Simulation summary

harmonic transition-state theory on rev-vdW-DF2 gives the reaction Mo(Cp)* → Mo(cyclo[CCHCHCHCH])* + H* on Si-terminated tetragonal MoSi2(112) (remark: this method missed its lab check on barriers) a log10 of the forward rate coefficient in s⁻¹ at 200 °C of -8.1, a log10 of the forward rate coefficient in s⁻¹ at 300 °C of -4.4, a log10 of the forward rate coefficient in s⁻¹ at 400 °C of -1.9 and a log10 of the reverse rate constant in s⁻¹ at 300 °C, per site at unit coverages of -3.5.
harmonic transition-state theory on RPBE//rev-vdW-DF2 gives the conversion of adsorbed CH2CO and adsorbed oxygen into adsorbed CHCO and adsorbed OH on Pt(111) a log10 of the forward reaction rate per site in s⁻¹ at unit coverages and 200 °C of 0.7, a log10 of the forward reaction rate per site in s⁻¹ at unit coverages and 300 °C of 2.8, a log10 of the forward reaction rate per site in s⁻¹ at unit coverages and 400 °C of 4.4 and a log10 of the reverse rate constant in s⁻¹ at 300 °C, per site at unit coverages of 2.5.